Calculated properties

orthorhombic NiAlSi [Cmce, orthorhombic] was studied in DFT (r2SCAN), where its ΔH_f equals -0.44 eV/atom.
monoclinic K2HgZn2GeTe6 [C2/c, monoclinic] was studied in DFT (r2SCAN), where its bulk modulus equals 21 GPa.
Within perturbation theory (r2SCAN), rhombohedral GaAlSb2 [R3m, rhombohedral] is found to have an electronic relative permittivity ε_el provided to AMSET of 12.5.
Within DFT (r2SCAN), cubic AlSBr [P213, cubic] is found to have a calculated band gap of 3.89 eV.
Within derived from AMSET without the carriers' screening of phonons (r2SCAN's bands fitted to HSE06's, with spin-orbit coupling), and from the phonons' Boltzmann equation (r2SCAN), CuPt-ordered Ga2AsP is found to have a maximum p-type thermoelectric figure of merit at 900 K (κ_L scaled from 300 K) of 0.27.
rhombohedral YAuO2 [R-3m, rhombohedral] was studied in DFT (r2SCAN), where its bulk modulus equals 125 GPa.
Within hybrid DFT (HSE06), cubic IrPTe [P213, cubic] is found to have a volume per atom of 18.2 Å^3/atom.
Within hybrid DFT (HSE06), monoclinic TiNbVO6 [Cm, monoclinic] is found to have a calculated band gap of 2.13 eV.